1. SnGeCSi9 (space group No. 8): r2SCAN (remark: doubtful: the cell and its end members may not have kept one structure) excess enthalpy over a mechanical mixture of Cm SnGe2Si9 and Cm SnC2Si9 -13.15 meV/atom